Simulation summary

Task: estimate the ωB97M-V//ωB97X-D3(BJ) result for MoClBr4⁺ → Cl⁺ + MoBr4 in the gas phase (remark: not checked against measurements; unsure, as CCSD(T) disagrees; a ground state's spin is unsure).
Answer: E_diss at 0 K 5.49 eV

Task: estimate the ωB97M-V//ωB97X-D3(BJ) result for the gas-phase dissociation GaMe(hfac)⁻ → Ga(hfac)⁻ + CH3 (hfac: hexafluoroacetylacetonato) (remark: not checked against measurements; a ground state's spin is unsure).
Answer: E_diss at 0 K 1.15 eV

Q: What does ωB97M-V//ωB97X-D3(BJ) give for bond cleavage in isolated CrO2(OH)2⁻ giving CrO2(OH)⁻ + OH (remark: not checked against measurements; unsure, as CCSD(T) disagrees; the double hybrid and the other functionals disagree)?
A: The E_diss at 0 K is 3.39 eV.

Task: estimate the ωB97M-V//ωB97X-D3(BJ) result for the gas-phase dissociation Te(SiMe3)2⁺ → Te(SiMe3) + SiMe3⁺ (remark: not checked against measurements).
Answer: E_diss at 0 K 1.73 eV

Task: estimate the ωB97M-V//ωB97X-D3(BJ) result for the gas-phase dissociation WO2(OH)(OtBu)⁺ → WO2(OtBu)⁺ + OH (remark: not checked against measurements).
Answer: E_diss at 0 K 3.71 eV

Task: estimate the ωB97M-V//ωB97X-D3(BJ) result for the gas-phase dissociation YCl3(SMe2)⁻ (in loosely held pieces) → YCl2(SMe2) + Cl⁻ (remark: not checked against measurements).
Answer: E_diss at 0 K 3.48 eV

Task: estimate the ωB97M-V//ωB97X-D3(BJ) result for removal of one neutral bromine atom from CFBr⁺ in vacuum to leave CF⁺ (remark: not checked against measurements).
Answer: E_diss at 0 K 1.90 eV

Task: estimate the ωB97M-V//ωB97X-D3(BJ) result for the breakup of the free negative ion HfF2Cl⁻ into HfFCl and F⁻ fragments (remark: not checked against measurements).
Answer: E_diss at 0 K 4.63 eV

Task: estimate the ωB97M-V//ωB97X-D3(BJ) result for the gas-phase dissociation tmeda⁺ → CH3NCH2CH2N(CH3)2 + CH3⁺ (parent molecule: tetramethylethylenediamine) (remark: not checked against measurements).
Answer: E_diss at 0 K 5.81 eV

Task: estimate the ωB97M-V//ωB97X-D3(BJ) result for the gas-phase dissociation AlCl3(NMe3)⁺ (in loosely held pieces) → AlCl2(NMe3) + Cl⁺ (remark: not checked against measurements).
Answer: E_diss at 0 K 9.20 eV

Q: What does ωB97M-V//ωB97X-D3(BJ) give for removal of one neutral carbon atom from C2F⁺ in vacuum to leave CF⁺ (parent molecule: fluoroethynyl radical) (remark: not checked against measurements)?
A: The E_diss at 0 K is 3.33 eV.

Task: estimate the ωB97M-V//ωB97X-D3(BJ) result for SbHF⁺ → F⁺ + SbH in the gas phase (remark: not checked against measurements).
Answer: E_diss at 0 K 12.97 eV

Q: What does ωB97M-V//ωB97X-D3(BJ) give for the gas-phase dissociation GeMe3⁺ → GeMe2 + CH3⁺ (remark: not checked against measurements; a structure keeps a stray imaginary mode)?
A: The E_diss at 0 K is 5.51 eV.

Q: What does ωB97M-V//ωB97X-D3(BJ) give for the gas-phase dissociation Al(CF3)2⁺ (rearranged) → Al(CF3) + CF3⁺ (remark: not checked against measurements)?
A: The E_diss at 0 K is 5.46 eV.

Task: estimate the ωB97M-V//ωB97X-D3(BJ) result for the gas-phase dissociation GeCl3(OSiMe3)⁺ → GeCl2(OSiMe3)⁺ + Cl (remark: not checked against measurements).
Answer: E_diss at 0 K 2.19 eV

Q: What does ωB97M-V//ωB97X-D3(BJ) give for the breakup of the free negative ion MnI2⁻ into MnI and I⁻ fragments (remark: not checked against measurements)?
A: The E_diss at 0 K is 2.17 eV.

Task: estimate the ωB97M-V//ωB97X-D3(BJ) result for the gas-phase dissociation GeMe2F⁻ → GeMe2 + F⁻ (remark: not checked against measurements; a structure keeps a stray imaginary mode).
Answer: E_diss at 0 K 2.74 eV

Q: What does ωB97M-V//ωB97X-D3(BJ) give for the HfCl3(NH3)⁻ + Cl dissociation channel of isolated HfCl4(NH3)⁻ (remark: not checked against measurements)?
A: The E_diss at 0 K is 5.02 eV.

Task: estimate the ωB97M-V//ωB97X-D3(BJ) result for the gas-phase dissociation Fe(O2CH)2⁺ → Fe(O2CH) + O2CH⁺ (rearranged) (remark: not checked against measurements; a ground state's spin is unsure).
Answer: E_diss at 0 K 3.57 eV

Task: estimate the ωB97M-V//ωB97X-D3(BJ) result for the gas-phase dissociation Se(vinyl)⁻ → Se⁻ + C2H3 (remark: not checked against measurements).
Answer: E_diss at 0 K 3.22 eV

Task: estimate the ωB97M-V//ωB97X-D3(BJ) result for IrF3(OH)⁺ → IrF3⁺ + OH (gas phase) (remark: not checked against measurements; includes a large, rough spin-orbit shift; a ground state's spin is unsure).
Answer: E_diss at 0 K 2.70 eV

Task: estimate the ωB97M-V//ωB97X-D3(BJ) result for GeH2FCl⁺ → F⁺ + GeH2Cl in the gas phase (remark: not checked against measurements).
Answer: E_diss at 0 K 11.31 eV

Q: What does ωB97M-V//ωB97X-D3(BJ) give for the gas-phase dissociation AlMe(OSiMe3)⁺ (rearranged) → Al(OSiMe3)⁺ + CH3 (remark: not checked against measurements)?
A: The E_diss at 0 K is 3.86 eV.

Q: What does ωB97M-V//ωB97X-D3(BJ) give for the gas-phase dissociation AsH2Br⁻ → AsH2 + Br⁻ (remark: not checked against measurements)?
A: The E_diss at 0 K is 0.38 eV.

Task: estimate the ωB97M-V//ωB97X-D3(BJ) result for removal of one neutral iodine atom from CHClI⁺ in vacuum to leave CHCl⁺ (remark: not checked against measurements).
Answer: E_diss at 0 K 3.40 eV

Task: estimate the ωB97M-V//ωB97X-D3(BJ) result for the gas-phase dissociation Co(allyl)(CO)2⁻ → Co(allyl)(CO)⁻ + CO (remark: not checked against measurements; the double hybrid and the other functionals disagree).
Answer: E_diss at 0 K 1.15 eV

Task: estimate the ωB97M-V//ωB97X-D3(BJ) result for the gas-phase dissociation Pd(allyl)F⁻ → Pd(allyl) + F⁻ (remark: not checked against measurements).
Answer: E_diss at 0 K 2.29 eV

Task: estimate the ωB97M-V//ωB97X-D3(BJ) result for the gas-phase dissociation Zr(MeCp)2(OMe)⁺ → Zr(MeCp)2 + OCH3⁺ (rearranged) (remark: not checked against measurements).
Answer: E_diss at 0 K 6.56 eV

Q: What does ωB97M-V//ωB97X-D3(BJ) give for bond cleavage in isolated SnF(NH2)⁻ giving SnF⁻ + NH2 (remark: not checked against measurements)?
A: The E_diss at 0 K is 2.82 eV.

Q: What does ωB97M-V//ωB97X-D3(BJ) give for the SiBrI⁻ + I dissociation channel of isolated SiBrI2⁻ (remark: not checked against measurements)?
A: The E_diss at 0 K is 3.09 eV.

Q: What does ωB97M-V//ωB97X-D3(BJ) give for the gas-phase dissociation SnMe3(OPh)⁺ → SnMe3 + OPh⁺ (remark: not checked against measurements)?
A: The E_diss at 0 K is 4.22 eV.

Task: estimate the ωB97M-V//ωB97X-D3(BJ) result for the gas-phase dissociation ZnMe(dmp)⁺ → ZnMe⁺ + dmp (dmp: 3-dimethylaminopropyl) (remark: not checked against measurements).
Answer: E_diss at 0 K 3.37 eV